Simulation summary

TaOI2 (C2/m) by r²SCAN+rVV10 → single-crystal elastic constant C46 -2.5 GPa